With r2SCAN + spin-orbit coupling, we obtain for positive charge carriers (holes) in tetragonal ordered Sr0.2Ca0.8Te [#139] a Seebeck coefficient at 600 K (doping 1e+18 per cm³) of 541 μV/K, a Seebeck coefficient at 600 K (doping 1e+19 per cm³) of 344 μV/K, a Seebeck coefficient at 600 K (doping 1e+20 per cm³) of 160 μV/K and a Seebeck coefficient at 600 K (doping 1e+21 per cm³) of 49 μV/K. Calculations on positive charge carriers (holes) in cubic Ca1 O12 Pd3 Ti4 [#204] with r2SCAN + spin-orbit coupling (remark: The undoped crystal's own electrons and holes change the coefficient by 10 μV/K or more up to 10¹⁹ per cm³ at 600 K and up to 10²⁰ at 900 K, and the second set's often at heavier doping and lower temperature too. Those values, of which some even have their sign reversed, hang on the gap, and on giving electrons and holes the same relaxation time. r2SCAN usually makes a gap too narrow. HSE06 gives these bands a gap of 2.12 eV; The holes are so heavy that they may hop rather than move in bands, which the calculation assumes) yield a Seebeck coefficient at 600 K (doping 1e+18 per cm³) of 1 μV/K, a Seebeck coefficient at 600 K (doping 1e+19 per cm³) of 613 μV/K, a Seebeck coefficient at 600 K (doping 1e+20 per cm³) of 438 μV/K and a Seebeck coefficient at 600 K (doping 1e+21 per cm³) of 242 μV/K. With HSE06 + spin-orbit coupling, we obtain for positive charge carriers (holes) in trigonal Ca1 Cd2 Sb2 [#164] a Seebeck coefficient at 600 K (doping 1e+18 per cm³) of 459 μV/K, a Seebeck coefficient at 600 K (doping 1e+19 per cm³) of 292 μV/K and a Seebeck coefficient at 600 K (doping 1e+20 per cm³) of 136 μV/K. With HSE06 + spin-orbit coupling, we obtain for holes in Al10Si2O19 [Pm] (remark: The holes are so heavy that they may hop rather than move in bands, which the calculation assumes) a Seebeck coefficient at 600 K (doping 1e+18 per cm³) of 796 μV/K, a Seebeck coefficient at 600 K (doping 1e+19 per cm³) of 597 μV/K, a Seebeck coefficient at 600 K (doping 1e+20 per cm³) of 398 μV/K and a Seebeck coefficient at 600 K (doping 1e+21 per cm³) of 190 μV/K.